Compound & Symmetry & Case & experimental value & Functional & Remark & Calculated band gap [eV] \\
\hline
ordered Sn₀.₇₅Si₀.₂₅ & Imm2, No. 44 & at 0.5 GPa & - & rVV10 & - & 0.00 \\
Ti₂CrIr₂CuGa₂ & P4̄m2, No. 115 & P-4m2 order with 100% unlike pairs & - & r2SCAN & - & 0.00 \\
ZnHgAs2P2 & C2 & C2 order with 50% unlike pairs & - & HSE06 & doubtful & 0.25 \\
AgInTe₂ & Pmc2₁, No. 26 & - & AgInTe2 (chalcopyrite, I-42d): band gap 0.95 eV (thermal gap at 0 K) & GW (G₀W₀@HSE06) & - & 0.71 \\